Calculated properties

rev-vdW-DF2 predicts that Cu adsorbed on free-standing single-layer h-BN has a most stable charge with Fermi level in mid gap of 0.00 e.